Calculated properties

compound; symmetry; system; method; remark; result
clean tungsten (110) surface; -; "reaction Si2Cl6 → Si2Cl6* (between the inhibitors) at a full inhibitor layer of (dimethylamino)trimethylsilane (bound by SiMe3(NMe2) → SiC5H14N* + ½ H2; 2.0 per nm²), cell footprint 1.48 nm²"; r²SCAN+rVV10; "not checked against measurements; the inhibitors move aside, over an unknown barrier; the top may be a constrained point on the way into the layer"; "ΔE‡ relative to the separated reactants 0.74 eV; Ea from the adsorbed state 1.22 eV"
amorphous WO3 slab with a surface OH density of 4.1 per nm², modeling the native oxide on tungsten; -; full inhibitor layer of 3-hexyne (bound by hexyne + H* → C6H11*), supercell area 1.46 nm², surface density 2.7 molecules per nm²; optB88-vdW//r²SCAN+rVV10; "r2SCAN+rVV10 missed its lab check on layers' densities and losses; one patch of a glass that a learned potential made"; "mean energy of reaction per molecule -1.79 eV; reaction energy for returning the most weakly bound molecule to the layer -1.51 eV"
zinc blende boron nitride; -; C_{B}, charge state -1, C relaxed off-center; r2SCAN; -; distance of the carbon atom from its nominal lattice position 0.66 Å
In-Ga-Zn oxide (amorphous, 1:1:2 metal atomic ratio); -; "O atom (bonded to 2 In, 1 Ga and 1 Zn; 2.87 Å from the defect) at interstitial H (charge -1; as a hydroxyl; nearest metals Ga at 2.3 Å, Zn at 2.4 Å, Zn at 2.5 Å, Zn at 2.5 Å and In at 3.1 Å)"; r2SCAN; "such values missed their lab check; a learned potential made the glass; it may ionize in a larger cell; metals trap two of the electrons, and in HSE06 such forms are almost never as stable as charge +1"; "oxygen-17 quadrupolar coupling C_Q 1.59 MHz; electric field gradient asymmetry parameter 0.47"
Pd2B; Pnnm; (101) top surface, current along [010], single crystal with fully diffuse surfaces; r²SCAN + a Boltzmann size-effect model; "not checked against measurements; its bulk resistivity comes from a calculation that missed its lab check"; "line resistivity at 295 K (5 nm CD, aspect ratio 1) 24.1 μΩ cm; line resistivity at 295 K (10 nm CD, aspect ratio 1) 16.1 μΩ cm; line resistivity at 295 K (20 nm CD, aspect ratio 1) 12.0 μΩ cm"
the reaction Mo(OH)F4* + H* → MoF4* + H2O* on Mo(110); -; -; harmonic transition-state theory on r²SCAN+rVV10//rev-vdW-DF2; "the same calculation in rev-vdW-DF2 missed its lab check on barriers; a lower path, on which other bonds change too, may exist"; "log₁₀(k1/s⁻¹), forward step, per site with θ = 1 for each adsorbed reactant, T = 200 °C -6.7; log₁₀(k1/s⁻¹), forward step, per site with θ = 1 for each adsorbed reactant, T = 300 °C -3.1; log₁₀(k1/s⁻¹), forward step, per site with θ = 1 for each adsorbed reactant, T = 400 °C -0.6"
HfCl4 adsorbed on the clean, buckled-dimer Si(100)-p(2×2) surface; -; undissociated, 0.85 molecules/nm²; RPA+rSE@PBEsol//r²SCAN+rVV10; "not checked against measurements; at best metastable, as a reacted form is lower in r2SCAN+rVV10"; adsorption energy, negative when adsorption is favourable -1.67 eV
amorphous In-Ga-O with In:Ga = 2:1; -; "In atom (bonded to 6 O; 3.26 Å from the defect) at an O vacancy (charge +2; the missing O was bonded to 1 In and 2 Ga; nearest metals Ga at 2.1 Å, In at 2.4 Å, Ga at 2.6 Å, In at 3.3 Å and In at 3.3 Å)"; r2SCAN; "not checked against measurements; a learned potential made the glass; without the cell's charged background, about 0.2 eV higher per unit of positive charge; with the core hole its sign may differ"; "initial-state ΔBE(In 1s) vs. the In mean in the defect-free film 0.56 eV; defect-induced initial-state shift in the In 1s binding energy of the same atom -0.01 eV"
hexagonal Ru (elemental ruthenium); P63/mmc; bound vacancy–chlorine pair, exposed to HCl and H2 at 1 bar each, equilibrium vacancy population, compound formation suppressed; r2SCAN; not checked against measurements; "log₁₀ solubility of Cl (Cl/host atomic ratio) at 100 °C -66.9; log₁₀ solubility of Cl (Cl/host atomic ratio) at 400 °C -39.1; log₁₀ solubility of Cl (Cl/host atomic ratio) at 800 °C -26.1"
m-hafnium dioxide; -; H_{i}-V_{Hf}, defect charge of -3; r2SCAN; such values missed their lab check; "O 1s binding energy shift relative to defect-free bulk in the initial-state approximation (single atom 1.5 Å from the defect centre) -0.14 eV; O 1s binding energy shift relative to defect-free bulk in the initial-state approximation (single atom 1.9 Å from the defect centre) -1.26 eV; O 1s binding energy shift relative to defect-free bulk in the initial-state approximation (single atom 2.3 Å from the defect centre) -1.30 eV; O 1s binding energy shift relative to defect-free bulk in the initial-state approximation (single atom 2.6 Å from the defect centre) -1.18 eV; O 1s binding energy shift relative to defect-free bulk in the initial-state approximation (single atom 2.7 Å from the defect centre) -1.31 eV; O 1s binding energy shift relative to defect-free bulk in the initial-state approximation (single atom 2.8 Å from the defect centre) -1.36 eV"
a shorted capacitor of tetragonal (P4mm) PbZr0.5Ti0.5O3 (001) between Pt(001) electrodes; -; 17 cation planes thick, ending in PbO, ordered alloy, fcc Pt strained to fit the film, abrupt single-domain model; RPBE on r²SCAN+rVV10 geometries; not checked against measurements; out-of-plane electric field E_film (negative if opposed to the polarization P) -1.4 MV/cm
3C-carborundum; -; C_{i}, 3C polytype, charge +1, spin 1/2, about D2 symmetry, nucleus: Si with 4 C at 1.86 to 1.89 Å, 4.4 Å from the atom with the most spin, mean of 4 alike; HSE06; the isotropic part lacks core polarization; "Fermi-contact hyperfine coupling a for silicon-29 -14.2 MHz; A_dip(²⁹Si) (A∥ = A_iso + 2A_dip) -1.56 MHz"
initially clean rutile TiO2(110) with 3.5 adsorbed HBr molecules per nm²; -; reaction HBr(g) → HBr(surface, split or whole), simulation cell with a 1.15 nm² cross-section parallel to the surface; HSE06//r²SCAN+rVV10; "not checked against measurements; sensitive to the slab's thickness"; "average ΔE of reaction over the coverage range from zero to the present coverage -0.98 eV; average reaction energy from 2.6 per nm² to this coverage -0.70 eV"
the aqueous cleavage of the Ga-As bond of Ga(OH)2(H2O)-AsH2 (a cluster model of GaAs) by H3PO4; -; 2 further explicit waters, etchant at 1 mol/L, a path on which the metal first binds the new group; ωB97M-V/SMD//B3LYP-D4; "this method missed its lab check; includes the metal's uptake of water; the metal may hold too few waters"; product complex (PC) electronic energy relative to infinitely separated reactants -75.6 kJ mol⁻¹
α-cristobalite SiO2(101) with 4.9 single silanols per nm²; -; "C atom (in C10H24MoN3; bonded to 3 H and N; one of 2 alike) of the adsorbed product of the step O-H* + Mo(NtBu)2(NMe2)2 → O-Mo(NtBu)2(NMe2)* + HNMe2, coverage 0.61 per nm²"; r²SCAN on r²SCAN+rVV10 geometries; the product may have lower forms; "Bader atomic charge q(C) in the electronic ground state 0.35 e; QTAIM charge of C in the presence of the core hole, including the hole's charge -0.77 e; extra electrons in the adsorbate's Bader volumes with the core hole relative to the ground state (overestimate of charge transfer) 0.09; CLS_max − CLS_min for C 1s over like atoms (initial state) 0.10 eV"
amorphous In-Ga-Zn oxide (In:Ga:Zn = 2:2:1); -; "In atom (with a share of the trapped electrons; neighbours O at 2.13, 2.15, 2.16 and 2.44 Å; nearest metal Ga at 2.69 Å; 3.5 Å from the defect) at interstitial H (charge -1; as a hydroxyl; nearest metals Zn at 2.5 Å, In at 2.6 Å, In at 2.6 Å, Zn at 2.9 Å and Ga at 3.0 Å)"; LAK on r²SCAN geometries; "such values missed their lab check, which had only other elements; a learned potential made the glass; metals trap two of the electrons, and in HSE06 such forms are almost never as stable as charge +1; includes a lasting rearrangement of the glass; the sign means little, as η is near 1"; "¹¹⁵In NMR quadrupolar coupling parameter C_Q 210 MHz; electric field gradient asymmetry parameter 0.96"
gas-phase dissociation SnMe2(tBu)⁻ → SnMe(tBu) + CH3⁻; -; -; ωB97M-V//ωB97X-D3(BJ); not checked against measurements; E_diss at 0 K 3.37 eV
gaseous (dimethylamino)trimethylsilane (SiMe3(NMe2)); -; "C atom (bonded to 3 H and Si; one of 3 alike), isolated molecule"; PBEsol ΔSCF on r²SCAN+rVV10 geometries; -; "C 1s BE (vs. E_vac, one-point calibration to experiment) 289.76 eV; C 1s core-level shift with respect to C bound to 4 H atoms in gaseous CH4 -1.08 eV"
elementary step cyclo[C(CHCH)CCHCHCH]* + O* -> cyclo[C(CHC)CCHCHCH]* + OH* on the Rh(211) surface; -; -; harmonic transition-state theory on rev-vdW-DF2; this method missed its lab check on barriers; "log₁₀(k1/s⁻¹), forward step, per site with θ = 1 for each adsorbed reactant, T = 200 °C 4.4; log₁₀(k1/s⁻¹), forward step, per site with θ = 1 for each adsorbed reactant, T = 300 °C 5.9; log₁₀(k1/s⁻¹), forward step, per site with θ = 1 for each adsorbed reactant, T = 400 °C 7.0; log10(k_rev/s⁻¹) at 300 °C, per site at unit coverages 4.2"
the gas-phase ligand exchange MoF6 + AlH3 → MoHF5 + AlH2F; -; -; ωB97M-V//ωB97X-D3(BJ); not checked against measurements; singlet TS enthalpy at 298 K with respect to the isolated reactants (step 1 of 2) -3.9 kJ mol⁻¹
gas-phase reaction [FeCl3]2 → 2 FeCl3; -; -; a collision-limit estimate on PBE0-D3(BJ); "not checked against measurements; a ground state's spin is unsure"; "log₁₀ of the upper-bound high-pressure-limit rate coefficient in s⁻¹ at 200 °C 3.6; log₁₀ of the upper-bound high-pressure-limit rate coefficient in s⁻¹ at 300 °C 6.4; log₁₀ of the upper-bound high-pressure-limit rate coefficient in s⁻¹ at 400 °C 8.4"
Zn + Pd system (two neutral atoms in free space); -; lowest-energy electronic state found; scalar-relativistic r²SCAN; -; "energy of the HOMO with the atoms 0.3 Å apart -4.65 eV; energy of the HOMO with the atoms 0.35 Å apart -5.48 eV; energy of the HOMO with the atoms 0.4 Å apart -4.89 eV; energy of the HOMO with the atoms 0.45 Å apart -5.69 eV; energy of the HOMO with the atoms 0.5 Å apart -4.79 eV; energy of the HOMO with the atoms 0.6 Å apart -4.89 eV"
Co(acac)2 adsorbed on Co/Si-terminated CoSi(100) precovered with 15.4 Si per nm²; -; 1.56 nm² cell, acac: acetylacetonate; rev-vdW-DF2; "this method missed its lab check on clean surfaces; the surface itself rearranges; the layer is metastable"; "surface binding energy of the adsorbate, Eb (negative if bound) -2.18 eV; change in E_ads with respect to the pristine surface (positive = less strongly bound) 0.72 eV"
amorphous In-Ga-Zn oxide (In:Ga:Zn = 4:2:3); -; "H atom (neighbours In at 1.91 Å (which has 5 O), In at 2.23 Å (5 O), In at 2.27 Å (5 O); nearest O at 2.57 and 2.59 Å) at an O vacancy holding one H (charge -1; as H on metal; the missing O was bonded to 3 In and 1 Zn; nearest metals In at 2.2 Å, In at 2.2 Å, Zn at 2.3 Å, In at 2.3 Å and Ga at 3.2 Å)"; HSE06 on r²SCAN geometries; "such values missed their lab check, which had only other elements; a learned potential made the glass; it may ionize in a larger cell; metals trap two of the electrons, and in HSE06 such forms are almost never as stable as charge +1"; "²H QCC (C_Q) 0.027 MHz; electric field gradient asymmetry parameter 0.25"
N + Re system (two neutral atoms in free space); -; spin-polarized (unrestricted), lowest state found; scalar-relativistic r²SCAN; -; "net number of unpaired spins at a separation of 0.2 Å 0.00; net number of unpaired spins at a separation of 0.25 Å 0.00; net number of unpaired spins at a separation of 0.3 Å 0.00; net number of unpaired spins at a separation of 0.35 Å 0.00; net number of unpaired spins at a separation of 0.4 Å 0.00; net number of unpaired spins at a separation of 0.45 Å 0.00"
monoclinic YAl3N4; Cm; As_{N}, ordered alloy, Wyckoff position 2a, coordinated by 4 Al at an average distance of 2.02 Å; DD-RSH-CAM; -; "dNN(As–N) at q = +4 2.00 Å; Δr(As) from the lattice site, q = +4 1.26 Å; dNN(As–N) at q = +3 1.81 Å; Δr(As) from the lattice site, q = +3 0.25 Å; dNN(As–N) at q = +2 1.89 Å; Δr(As) from the lattice site, q = +2 0.17 Å"
SiH3OO(g) dissociating to O2(g) and SiH3(g); -; parent molecule: silylperoxyl radical; PBE0-D3(BJ)//ωB97X-D3(BJ); not checked against measurements; BDE at 0 K 1.86 eV
the gas-phase ion-pair formation e⁻ + SiClBrI → SiBrI⁺ + Cl⁻ + e⁻; -; -; B2GP-PLYP-D3(BJ)//ωB97X-D3(BJ); not checked against measurements; thermochemical threshold Eth(0 K) 8.24 eV
Lu-doped wurtzite GaN with Lu on 8.33% of cation sites; -; zero external stress, random alloy modelled by one Ga44Lu4N48 SQS; r²SCAN+rVV10; -; "mean BEC of Ga perpendicular to c 2.65 e; mean Z*∥(Ga), parallel to c 2.78 e; mean BEC of Lu perpendicular to c 2.81 e; mean Z*∥(Lu), parallel to c 3.15 e; mean BEC of N perpendicular to c -2.67 e; mean Z*∥(N), parallel to c -2.81 e"
amorphous In-Zn oxide (In:Zn = 1:3); -; O atom (bonded to 4 Zn at 1.90 to 2.06 Å), defect-free, quenched sample 3; LAK on r²SCAN geometries; "such values missed their lab check; a learned potential made the glass"; oxygen-17 quadrupolar coupling C_Q -2.44 MHz
Ni(CO)3/δ-Ni2Si(100) (Ni-terminated, axes b < a < c); -; -; optB88-vdW//rev-vdW-DF2; the same calculation in rev-vdW-DF2 missed its lab check; formation energy relative to Ni(s), CH4(g), H2O(g) and H2(g) 3.12 eV
β-Si3N4(0001) with 6.0 NH2 and 6.0 NH per nm²; -; "reaction N-Ta(NMe2)4* + NH3 → N-Ta(NH2)(NMe2)3* + HNMe2 (co-reactant's ligand exchange; following N-H* + Ta(NMe2)5 → N-Ta(NMe2)4* + HNMe2; the grafted Ta is bonded to one NH of the surface), 1.50 nm² cell"; r²SCAN+rVV10; -; "d(H–N) at the TS (bond formed) 1.39 Å; d(Ta–N) at the TS (bond formed) 2.22 Å; transition-state interatomic distance of the N–H bond broken in the reaction 1.24 Å; transition-state interatomic distance of the Ta–N bond broken in the reaction 2.38 Å; lower bound on the magnitude of the imaginary frequency at the transition state 1217 cm-1"